Calculated properties

crystal  space group  method  result
SrIn2TiF8  P2/m  r²SCAN+U+rVV10  hole mass (along b) 0.65 m_e; hole mass (at 16° from the normal to the bc plane) 1.1 m_e; hole mass (at 16° from c) 4.8 m_e
KLiAg2Cl4  I222  HSE06  theoretical band gap 2.72 eV
La2Pd3Zn5  Ibam  r2SCAN  interband ε2 (0.5 eV) 122; interband ε2 (0.75 eV) 74; interband ε2 (1 eV) 44; interband ε2 (1.25 eV) 29; interband ε2 (1.5 eV) 20; interband ε2 (2 eV) 13
La2ScPd3Sn4  P-4m2  r2SCAN  nearest neighbours (Pd–Sn) 2.65 Å; nearest neighbours (Sc–Sn) 2.85 Å; nearest neighbours (La–Pd) 3.42 Å